## HfO$_{2}$(011) (Pbca)/orthorhombic BiNbO$_{4}$(010)
r2SCAN+rVV10 with HSE06 band edges results
valence-band edge of the film above that of the substrate: -0.502 eV
conduction-band edge of the film above that of the substrate: 1.37 eV